r2SCAN+rVV10 run on one Pd atom on free-standing pristine monolayer 1H-WSe2, at 4% biaxial tension, in its adsorbed configuration finished: net atomic charge of Pd from Bader analysis = 0.04 e, Hirshfeld spin moment of Pd = 0.00 μB, total spin moment of the cell = 0 μB, closest Pd–Se distance = 2.44 angstrom, closest Pd–W distance = 2.78 angstrom
r2SCAN+rVV10 run on Pd/1T-SnS2 monolayer with one upper-face S monovacancy (one Pd atom, no substrate), at the site where it settles coming from above finished: net atomic charge of Pd from Bader analysis = -0.38 e, Hirshfeld spin moment of Pd = 0.00 μB, total spin moment of the cell = 0 μB, closest Pd–Sn distance = 2.61 angstrom
r2SCAN run on excess Pd atom in non-crystalline Ta2N, atom relaxed after insertion at the largest voids, unweighted mean over sites (remark: a learned potential made the glass) finished: Bader partial charge of palladium at rest, not at the saddle point = -1.11 e, volume assigned to palladium at rest by Bader partitioning of the charge density = 18.8 Å3, Pd magnetic moment at the energy minimum = 0.0 μB, distance from Pd to its nearest neighbor at rest = 2.54 angstrom
r2SCAN+rVV10 run on one Pd atom on free-standing monolayer 1H-MoSe2 with a vacancy of one Mo and all its six Se neighbours, where it lands finished: net atomic charge of Pd from Bader analysis = -0.42 e, Hirshfeld spin moment of Pd = 0.00 μB, total spin moment of the cell = 0 μB, closest Pd–Se distance = 2.44 angstrom, closest Pd–Mo distance = 2.51 angstrom
r2SCAN run on palladium in place of an tantalum atom in amorphous Ta4N5, mean value over the sites sampled (remark: a learned potential made the glass) finished: net atomic charge of Pd from Bader analysis = -0.07 e, volume assigned to palladium by Bader partitioning of the charge density = 18.1 Å3, atomic magnetic moment of Pd = 0.0 μB, shortest Pd–X distance (X = any atom) = 2.10 angstrom
r2SCAN run on TiN (Fm-3m, no. 225), Pd(i) center finished: q_Bader(Pd) = 0.06 e, Pd magnetic moment = 0.0 μB, defect relaxation volume = 26.1 Å3, nearest Pd–N separation = 2.07 angstrom, nearest Pd–Ti separation = 2.25 angstrom
r2SCAN+rVV10 run on one Pd atom on free-standing graphene with a trivacancy, where it lands finished: net atomic charge of Pd from Bader analysis = 0.56 e, Hirshfeld spin moment of Pd = 0.00 μB, total spin moment of the cell = 0 μB, closest Pd–C distance = 2.00 angstrom
r2SCAN run on Rh (Fm-3m, no. 225), substitutional Pd on the Rh site at the (111) intrinsic stacking fault finished: Bader charge of Pd at the site nearest the fault plane = -0.09 e, nearest-neighbour distance of Pd at the site closest to the fault plane = 2.706 angstrom, Bader charge of Pd far from the fault = -0.09 e, shortest bond length of Pd in the bulk-like region away from the fault = 2.708 angstrom, relaxation volume far from the fault = 1.1 Å3
r2SCAN run on palladium in place of an ruthenium atom in amorphous Ru50Ta50, mean value over the sites sampled (remark: a learned potential made the glass) finished: net atomic charge of Pd from Bader analysis = -0.92 e, volume assigned to palladium by Bader partitioning of the charge density = 16.6 Å3, atomic magnetic moment of Pd = 0.0 μB, shortest Pd–X distance (X = any atom) = 2.57 angstrom